| Compound | Symmetry | Theory | Formation energy [eV per atom] |
|---|---|---|---|
| Ta7Si | C2/m, monoclinic | r2SCAN | -0.22 |